Calculated properties

* dicopper tin trisulfide (Cu2SnS3) (No. 44), at 12 gigapascals: HSE03 calculated smallest direct gap 0.679 eV
* CaSiTeO6 (No. 188), +4.5% [0001] uniaxial strain: HSE calculated smallest direct gap 5.594 eV
* TiZr2S3Se3 (No. 156): HSE calculated smallest direct gap 1.027 eV
* lithium calcium arsenide LiCaAs (No. 187): PBE0@PBE calculated smallest direct gap 2.575 eV
* AlB3P2As2 (No. 156), +2% equibiaxial strain in (0001): HSE (remark: doubtful) calculated smallest direct gap 0.760 eV
* ZrTi3S7Se (No. 156), using the ZrSn3S7Se cell parameters: HISS calculated smallest direct gap 1.171 eV
* potassium azide (KN3) (No. 166): MN12-SX calculated smallest direct gap 4.739 eV
* cesium rubidium potassium arsenide CsRb3K2As2 (No. 156), at 1 gigapascals: WC (remark: doubtful: the gap is so narrow that the bands may be crossed or inverted) calculated smallest direct gap 0.231 eV